Calculated properties

## YSe [Fm-3m], on the lattice of YS
AM05 results
density of electronic states g(E) within roughly 0.2 eV on either side of the Fermi level: 0.407 states/eV per atom
⟨v_F⟩: 9.960 10⁵ m/s

## CuIr intermetallic [P-3m1], cell parameters taken from RuIr
LDA (VWN) results
density of electronic states g(E) within roughly 0.2 eV on either side of the Fermi level: 0.901 states/eV per atom
⟨v_F⟩: 3.958 10⁵ m/s